Calculated properties

We ran r2SCAN on diffusion of S-site O via S vacancies in sphalerite (ZnS) (path: the lowest for long-range travel, charge 0) (remark: a rival form or path lies close; not checked against measurements) and found that its energy barrier to migration with the cell volume changed hydrostatically by -1.5% is 3.065 eV, its energy barrier to migration with the cell volume changed hydrostatically by +1.5% is 2.472 eV, its Em at -2% biaxial (001) in-plane strain, most favourable orientation is 3.001 eV, its Em at +2% biaxial (001) in-plane strain, most favourable orientation is 2.385 eV, its diffusion barrier for the most favourable orientation under uniaxial [110] loading, strain -1% is 2.832 eV and its diffusion barrier for the most favourable orientation under uniaxial [110] loading, strain +1% is 2.669 eV.
When S hopping between interstitial positions in InGaZnO4 in No. 10 (with its cations ordered, path: the lowest for long-range travel along one line, charge 0) is calculated with r2SCAN (remark: a rival form or path lies close; not checked against measurements), the energy barrier to migration with the cell volume changed hydrostatically by -1.5% is 0.532 eV, the energy barrier to migration with the cell volume changed hydrostatically by +1.5% is 0.493 eV, the Em at -2% biaxial (001) in-plane strain is 0.364 eV, the Em at +2% biaxial (001) in-plane strain is 0.611 eV, the hopping barrier at ε = -1% under uniaxial stress σ ∥ [100] is 0.365 eV and the hopping barrier at ε = +1% under uniaxial stress σ ∥ [100] is 0.652 eV.
We ran PBEsol on diffusion of Co-site Zn via Co vacancies in fluorite-type CoSi2 (path: the lowest for long-range travel) (remark: not checked against measurements) and found that its energy barrier to migration with the cell volume changed hydrostatically by -1.5% is 2.991 eV, its energy barrier to migration with the cell volume changed hydrostatically by +1.5% is 2.767 eV, its Em at -2% biaxial (001) in-plane strain, most favourable orientation is 2.922 eV, its Em at +2% biaxial (001) in-plane strain, most favourable orientation is 2.766 eV, its diffusion barrier for the most favourable orientation under uniaxial [100] loading, strain -1% is 2.884 eV and its diffusion barrier for the most favourable orientation under uniaxial [100] loading, strain +1% is 2.835 eV.
When diffusion of Ga-site Al via Ga vacancies in GaP (path: the lowest for long-range travel, charge -3) is calculated with r2SCAN (remark: a rival form or path lies close; not checked against measurements), the energy barrier to migration with the cell volume changed hydrostatically by -1.5% is 2.080 eV, the energy barrier to migration with the cell volume changed hydrostatically by +1.5% is 2.076 eV, the Em at -2% biaxial (001) in-plane strain, most favourable orientation is 1.881 eV, the Em at +2% biaxial (001) in-plane strain, most favourable orientation is 1.930 eV, the diffusion barrier for the most favourable orientation under uniaxial [110] loading, strain -1% is 2.013 eV and the diffusion barrier for the most favourable orientation under uniaxial [110] loading, strain +1% is 2.045 eV.
We ran r2SCAN on Mn hopping between interstitial positions in GaN (path: the lowest for long-range travel within one plane, charge +2) (remark: a rival form or path lies close; the supercell may bias an open shell's anisotropy; not checked against measurements) and found that its energy barrier to migration with the cell volume changed hydrostatically by -1.5% is 1.530 eV, its energy barrier to migration with the cell volume changed hydrostatically by +1.5% is 1.365 eV, its Em at -2% biaxial (001) in-plane strain is 1.284 eV, its Em at +2% biaxial (001) in-plane strain is 1.550 eV, its diffusion barrier for the most favourable orientation under uniaxial [100] loading, strain -1% is 1.415 eV and its diffusion barrier for the most favourable orientation under uniaxial [100] loading, strain +1% is 1.465 eV.
We ran r2SCAN on diffusion of In-site Sn via In vacancies in InP (path: the lowest for long-range travel, charge -2) (remark: this method missed its lab check) and found that its energy barrier to migration with the cell volume changed hydrostatically by -1.5% is 1.969 eV, its energy barrier to migration with the cell volume changed hydrostatically by +1.5% is 1.943 eV, its Em at -2% biaxial (001) in-plane strain, most favourable orientation is 1.811 eV, its diffusion barrier for the most favourable orientation under uniaxial [110] loading, strain -1% is 1.903 eV and its diffusion barrier for the most favourable orientation under uniaxial [110] loading, strain +1% is 1.921 eV.
When Zr hopping between interstitial positions in c-BN (path: the lowest for long-range travel, charge +2) is calculated with r2SCAN (remark: not checked against measurements), the energy barrier to migration with the cell volume changed hydrostatically by -1.5% is 3.670 eV, the energy barrier to migration with the cell volume changed hydrostatically by +1.5% is 3.782 eV, the Em at -2% biaxial (001) in-plane strain, most favourable orientation is 4.030 eV, the Em at +2% biaxial (001) in-plane strain, most favourable orientation is 3.936 eV, the diffusion barrier for the most favourable orientation under uniaxial [110] loading, strain -1% is 3.852 eV and the diffusion barrier for the most favourable orientation under uniaxial [110] loading, strain +1% is 3.710 eV.
We ran r2SCAN on C hopping between interstitial positions in ZnO (path: the lowest for long-range travel within one plane, charge +4) (remark: a rival form or path lies close; not checked against measurements) and found that its energy barrier to migration with the cell volume changed hydrostatically by -1.5% is 1.550 eV, its energy barrier to migration with the cell volume changed hydrostatically by +1.5% is 1.620 eV, its Em at -2% biaxial (001) in-plane strain is 1.462 eV, its Em at +2% biaxial (001) in-plane strain is 1.682 eV, its diffusion barrier for the most favourable orientation under uniaxial [100] loading, strain -1% is 1.569 eV and its diffusion barrier for the most favourable orientation under uniaxial [100] loading, strain +1% is 1.592 eV.
When Br hopping between interstitial positions in diamond (C) (path: the lowest for long-range travel, charge -1) is calculated with r2SCAN (remark: depends on the cell's size; a rival form or path lies close; this method missed its lab check), the energy barrier to migration with the cell volume changed hydrostatically by -1.5% is 5.871 eV, the energy barrier to migration with the cell volume changed hydrostatically by +1.5% is 6.002 eV, the Em at -2% biaxial (001) in-plane strain, most favourable orientation is 5.064 eV, the Em at +2% biaxial (001) in-plane strain, most favourable orientation is 5.855 eV, the diffusion barrier for the most favourable orientation under uniaxial [110] loading, strain -1% is 5.669 eV and the diffusion barrier for the most favourable orientation under uniaxial [110] loading, strain +1% is 6.070 eV.
We ran PBEsol on diffusion of C-site B via C vacancies in cubic TiC (path: the lowest for long-range travel) (remark: a rival form or path lies close; not checked against measurements) and found that its energy barrier to migration with the cell volume changed hydrostatically by -1.5% is 2.394 eV, its energy barrier to migration with the cell volume changed hydrostatically by +1.5% is 2.165 eV, its Em at -2% biaxial (001) in-plane strain, most favourable orientation is 2.415 eV, its Em at +2% biaxial (001) in-plane strain, most favourable orientation is 1.945 eV, its diffusion barrier for the most favourable orientation under uniaxial [100] loading, strain -1% is 2.282 eV and its diffusion barrier for the most favourable orientation under uniaxial [100] loading, strain +1% is 2.207 eV.
We ran PBEsol on Ge migration by the vacancy mechanism in Mo in Im-3m (path: the lowest for long-range travel, on Mo's site, paired with a vacancy of Mo) (remark: this method missed its lab check) and found that its energy barrier to migration with the cell volume changed hydrostatically by -1.5% is 1.446 eV, its energy barrier to migration with the cell volume changed hydrostatically by +1.5% is 1.460 eV, its Em at -2% biaxial (110) in-plane strain, most favourable orientation is 1.335 eV, its Em at +2% biaxial (110) in-plane strain, most favourable orientation is 1.337 eV, its diffusion barrier for the most favourable orientation under uniaxial [100] loading, strain -1% is 1.433 eV and its diffusion barrier for the most favourable orientation under uniaxial [100] loading, strain +1% is 1.430 eV.
When Pt hopping between interstitial positions in AlN (path: the lowest for long-range travel within one plane, charge 0) is calculated with r2SCAN (remark: not checked against measurements), the energy barrier to migration with the cell volume changed hydrostatically by -1.5% is 1.383 eV, the energy barrier to migration with the cell volume changed hydrostatically by +1.5% is 1.269 eV, the Em at -2% biaxial (001) in-plane strain is 1.274 eV, the Em at +2% biaxial (001) in-plane strain is 1.317 eV, the diffusion barrier for the most favourable orientation under uniaxial [100] loading, strain -1% is 1.349 eV and the diffusion barrier for the most favourable orientation under uniaxial [100] loading, strain +1% is 1.356 eV.
We ran r2SCAN on Cu hopping between interstitial positions in low quartz (SiO2) (path: the lowest for long-range travel along one line, charge +1) (remark: not checked against measurements) and found that its energy barrier to migration with the cell volume changed hydrostatically by -1.5% is 0.056 eV, its energy barrier to migration with the cell volume changed hydrostatically by +1.5% is 0.049 eV, its Em at -2% biaxial (001) in-plane strain is 0.067 eV, its Em at +2% biaxial (001) in-plane strain is 0.043 eV, its diffusion barrier for the most favourable orientation under uniaxial [100] loading, strain -1% is 0.060 eV and its diffusion barrier for the most favourable orientation under uniaxial [100] loading, strain +1% is 0.039 eV.
We ran r2SCAN on As hopping between interstitial positions in β-Ga2O3 (path: the lowest for long-range travel along one line, charge +3) (remark: a rival form or path lies close; not checked against measurements) and found that its energy barrier to migration with the cell volume changed hydrostatically by -1.5% is 0.695 eV, its energy barrier to migration with the cell volume changed hydrostatically by +1.5% is 0.925 eV, its Em at -2% biaxial (001) in-plane strain is 0.067 eV, its Em at +2% biaxial (001) in-plane strain is 1.448 eV, its hopping barrier at ε = -1% under uniaxial stress σ ∥ [100] is 0.701 eV and its hopping barrier at ε = +1% under uniaxial stress σ ∥ [100] is 0.920 eV.
When Al migration by the vacancy mechanism in diamond cubic Si in Fd-3m (path: the lowest for long-range travel, on Si's site, paired with a vacancy of Si, charge 0) is calculated with r2SCAN (remark: this method missed its lab check), the energy barrier to migration with the cell volume changed hydrostatically by -1.5% is 1.573 eV, the energy barrier to migration with the cell volume changed hydrostatically by +1.5% is 1.528 eV, the Em at -2% biaxial (001) in-plane strain, most favourable orientation is 1.551 eV, the Em at +2% biaxial (001) in-plane strain, most favourable orientation is 1.503 eV, the diffusion barrier for the most favourable orientation under uniaxial [110] loading, strain -1% is 1.546 eV and the diffusion barrier for the most favourable orientation under uniaxial [110] loading, strain +1% is 1.541 eV.
When diffusion of Si-site Se via Si vacancies in 4H-SiC (path: the lowest for long-range travel within one plane, charge +1) is calculated with r2SCAN (remark: a rival form or path lies close; the supercell may bias an open shell's anisotropy; not checked against measurements), the energy barrier to migration with the cell volume changed hydrostatically by -1.5% is 6.188 eV, the energy barrier to migration with the cell volume changed hydrostatically by +1.5% is 5.760 eV, the Em at -2% biaxial (001) in-plane strain is 6.587 eV, the Em at +2% biaxial (001) in-plane strain is 5.370 eV, the diffusion barrier for the most favourable orientation under uniaxial [100] loading, strain -1% is 6.154 eV and the diffusion barrier for the most favourable orientation under uniaxial [100] loading, strain +1% is 5.867 eV.
We ran PBEsol on diffusion of Al-site Ta via Al vacancies in Al (path: the lowest for long-range travel) (remark: this method missed its lab check) and found that its energy barrier to migration with the cell volume changed hydrostatically by -1.5% is 2.147 eV, its energy barrier to migration with the cell volume changed hydrostatically by +1.5% is 2.133 eV, its Em at -2% biaxial (111) in-plane strain, most favourable orientation is 2.096 eV, its Em at +2% biaxial (111) in-plane strain, most favourable orientation is 2.095 eV, its diffusion barrier for the most favourable orientation under uniaxial [100] loading, strain -1% is 2.112 eV and its diffusion barrier for the most favourable orientation under uniaxial [100] loading, strain +1% is 2.059 eV.
We ran PBEsol on Cr migration by the vacancy mechanism in Rh in Fm-3m (path: the lowest for long-range travel, on Rh's site, paired with a vacancy of Rh) (remark: it may have changed its form; this method missed its lab check) and found that its energy barrier to migration with the cell volume changed hydrostatically by -1.5% is 1.693 eV, its Em at -2% biaxial (111) in-plane strain, most favourable orientation is 1.661 eV and its Em at +2% biaxial (111) in-plane strain, most favourable orientation is 1.423 eV.
When Ni migration by the interstitial mechanism in MgO in Fm-3m (path: the lowest for long-range travel, charge 0) is calculated with r2SCAN (remark: not checked against measurements), the energy barrier to migration with the cell volume changed hydrostatically by -1.5% is 0.546 eV, the energy barrier to migration with the cell volume changed hydrostatically by +1.5% is 0.567 eV, the Em at -2% biaxial (001) in-plane strain, most favourable orientation is 0.460 eV, the Em at +2% biaxial (001) in-plane strain, most favourable orientation is 0.722 eV, the diffusion barrier for the most favourable orientation under uniaxial [110] loading, strain -1% is 0.517 eV and the diffusion barrier for the most favourable orientation under uniaxial [110] loading, strain +1% is 0.669 eV.
We ran r2SCAN on H hopping between interstitial positions in ordered Hf0.5Zr0.5O2 in No. 7 (an ordered alloy, path: the lowest for long-range travel within one plane, charge +1) (remark: a rival form or path lies close; not checked against measurements) and found that its energy barrier to migration with the cell volume changed hydrostatically by -1.5% is 0.851 eV, its energy barrier to migration with the cell volume changed hydrostatically by +1.5% is 0.826 eV, its Em at -2% biaxial (001) in-plane strain is 0.913 eV, its Em at +2% biaxial (001) in-plane strain is 0.732 eV, its hopping barrier at ε = -1% under uniaxial stress σ ∥ [100] is 0.859 eV and its hopping barrier at ε = +1% under uniaxial stress σ ∥ [100] is 0.817 eV.
We ran r2SCAN on Sn hopping between interstitial positions in polar orthorhombic HfO2 in No. 29 (path: the lowest for long-range travel along one line, charge 0) (remark: a rival form or path lies close; not checked against measurements) and found that its energy barrier to migration with the cell volume changed hydrostatically by -1.5% is 1.471 eV, its energy barrier to migration with the cell volume changed hydrostatically by +1.5% is 1.542 eV, its Em at -2% biaxial (001) in-plane strain is 1.432 eV, its Em at +2% biaxial (001) in-plane strain is 1.502 eV, its hopping barrier at ε = -1% under uniaxial stress σ ∥ [100] is 1.526 eV and its hopping barrier at ε = +1% under uniaxial stress σ ∥ [100] is 1.507 eV.
When C migration by the vacancy mechanism in α-Al2O3 in R-3c (path: the lowest for long-range travel, on O's site, paired with a vacancy of O, charge 0) is calculated with r2SCAN (remark: a rival form or path lies close; not checked against measurements), the energy barrier to migration with the cell volume changed hydrostatically by -1.5% is 3.051 eV, the energy barrier to migration with the cell volume changed hydrostatically by +1.5% is 2.857 eV, the Em at -2% biaxial (001) in-plane strain is 3.793 eV, the Em at +2% biaxial (001) in-plane strain is 2.221 eV, the diffusion barrier for the most favourable orientation under uniaxial [100] loading, strain -1% is 3.028 eV and the diffusion barrier for the most favourable orientation under uniaxial [100] loading, strain +1% is 2.800 eV.
When diffusion of Ti-site Pt via Ti vacancies in C54-TiSi2 (path: the lowest for long-range travel along one line) is calculated with PBEsol (remark: a rival form or path lies close; not checked against measurements), the energy barrier to migration with the cell volume changed hydrostatically by -1.5% is 4.543 eV, the energy barrier to migration with the cell volume changed hydrostatically by +1.5% is 4.304 eV, the Em at -2% biaxial (001) in-plane strain is 4.618 eV, the Em at +2% biaxial (001) in-plane strain is 4.138 eV, the hopping barrier at ε = -1% under uniaxial stress σ ∥ [100] is 4.479 eV and the hopping barrier at ε = +1% under uniaxial stress σ ∥ [100] is 4.354 eV.
When Mn hopping between interstitial positions in bixbyite In2O3 (path: the lowest for long-range travel, charge +2) is calculated with r2SCAN (remark: the supercell may bias an open shell's anisotropy; not checked against measurements), the energy barrier to migration with the cell volume changed hydrostatically by -1.5% is 0.808 eV, the energy barrier to migration with the cell volume changed hydrostatically by +1.5% is 0.629 eV, the Em at -2% biaxial (001) in-plane strain, most favourable orientation is 0.755 eV, the Em at +2% biaxial (001) in-plane strain, most favourable orientation is 0.507 eV, the diffusion barrier for the most favourable orientation under uniaxial [110] loading, strain -1% is 0.687 eV and the diffusion barrier for the most favourable orientation under uniaxial [110] loading, strain +1% is 0.647 eV.
We ran PBEsol on diffusion of Cu-site Al via Cu vacancies in Cu (path: the lowest for long-range travel) (remark: a rival form or path lies close; this method missed its lab check) and found that its energy barrier to migration with the cell volume changed hydrostatically by -1.5% is 0.802 eV, its energy barrier to migration with the cell volume changed hydrostatically by +1.5% is 0.753 eV, its Em at -2% biaxial (111) in-plane strain, most favourable orientation is 0.816 eV, its Em at +2% biaxial (111) in-plane strain, most favourable orientation is 0.721 eV, its diffusion barrier for the most favourable orientation under uniaxial [100] loading, strain -1% is 0.751 eV and its diffusion barrier for the most favourable orientation under uniaxial [100] loading, strain +1% is 0.723 eV.
We ran r2SCAN on Li hopping between interstitial positions in zinc blende Si0.5Ge0.5 (an ordered alloy, path: the lowest for long-range travel, charge +1) (remark: a rival form or path lies close; not checked against measurements) and found that its energy barrier to migration with the cell volume changed hydrostatically by -1.5% is 0.598 eV, its energy barrier to migration with the cell volume changed hydrostatically by +1.5% is 0.552 eV, its Em at -2% biaxial (001) in-plane strain, most favourable orientation is 0.614 eV, its Em at +2% biaxial (001) in-plane strain, most favourable orientation is 0.533 eV, its diffusion barrier for the most favourable orientation under uniaxial [110] loading, strain -1% is 0.573 eV and its diffusion barrier for the most favourable orientation under uniaxial [110] loading, strain +1% is 0.555 eV.
When diffusion of Zr-site Ta via Zr vacancies in monoclinic ZrO2 (path: the lowest for long-range travel along one line, charge -3) is calculated with r2SCAN (remark: a rival form or path lies close; not checked against measurements), the energy barrier to migration with the cell volume changed hydrostatically by -1.5% is 3.165 eV, the Em at -2% biaxial (001) in-plane strain is 3.240 eV, the Em at +2% biaxial (001) in-plane strain is 3.141 eV, the hopping barrier at ε = -1% under uniaxial stress σ ∥ [100] is 3.216 eV and the hopping barrier at ε = +1% under uniaxial stress σ ∥ [100] is 3.265 eV.
When Cu hopping between interstitial positions in rhombohedral LaAlO3 in No. 167 (path: the lowest for long-range travel, charge +2) is calculated with r2SCAN (remark: rough, as the host's stress is far from linear; the supercell may bias an open shell's anisotropy; depends on the cell's size; a doubtful electronic state; not checked against measurements), the energy barrier to migration with the cell volume changed hydrostatically by -1.5% is 2.244 eV, the energy barrier to migration with the cell volume changed hydrostatically by +1.5% is 2.068 eV and the Em at +2% biaxial (001) in-plane strain is 1.680 eV.
When diffusion of Ta-site Si via Ta vacancies in Ta in No. 229 (path: the lowest for long-range travel) is calculated with PBEsol (remark: a rival form or path lies close; this method missed its lab check), the energy barrier to migration with the cell volume changed hydrostatically by -1.5% is 0.828 eV, the energy barrier to migration with the cell volume changed hydrostatically by +1.5% is 0.808 eV, the Em at -2% biaxial (110) in-plane strain, most favourable orientation is 0.747 eV, the Em at +2% biaxial (110) in-plane strain, most favourable orientation is 0.719 eV, the diffusion barrier for the most favourable orientation under uniaxial [100] loading, strain -1% is 0.819 eV and the diffusion barrier for the most favourable orientation under uniaxial [100] loading, strain +1% is 0.822 eV.
We ran r2SCAN on As migration by the interstitial mechanism in diamond-cubic Ge in Fd-3m (path: the lowest for long-range travel, charge 0) (remark: a rival form or path lies close; this method missed its lab check) and found that its energy barrier to migration with the cell volume changed hydrostatically by -1.5% is 0.087 eV, its energy barrier to migration with the cell volume changed hydrostatically by +1.5% is 0.068 eV, its Em at -2% biaxial (001) in-plane strain, most favourable orientation is 0.067 eV, its Em at +2% biaxial (001) in-plane strain, most favourable orientation is 0.075 eV, its diffusion barrier for the most favourable orientation under uniaxial [110] loading, strain -1% is 0.068 eV and its diffusion barrier for the most favourable orientation under uniaxial [110] loading, strain +1% is 0.083 eV.
When C migration by the interstitial mechanism in hcp Ru in P63/mmc (path: the lowest for long-range travel along one line) is calculated with PBEsol (remark: a rival form or path lies close; this method missed its lab check), the energy barrier to migration with the cell volume changed hydrostatically by -1.5% is 1.666 eV, the energy barrier to migration with the cell volume changed hydrostatically by +1.5% is 1.531 eV, the Em at -2% biaxial (001) in-plane strain is 2.219 eV, the Em at +2% biaxial (001) in-plane strain is 1.101 eV, the hopping barrier at ε = -1% under uniaxial stress σ ∥ [100] is 1.691 eV and the hopping barrier at ε = +1% under uniaxial stress σ ∥ [100] is 1.489 eV.
We ran PBEsol on N migration by the interstitial mechanism in W in Im-3m (path: the lowest for long-range travel) (remark: this method missed its lab check) and found that its energy barrier to migration with the cell volume changed hydrostatically by -1.5% is 0.841 eV, its energy barrier to migration with the cell volume changed hydrostatically by +1.5% is 0.747 eV, its Em at -2% biaxial (110) in-plane strain, most favourable orientation is 0.884 eV, its Em at +2% biaxial (110) in-plane strain, most favourable orientation is 0.878 eV, its diffusion barrier for the most favourable orientation under uniaxial [100] loading, strain -1% is 0.832 eV and its diffusion barrier for the most favourable orientation under uniaxial [100] loading, strain +1% is 0.935 eV.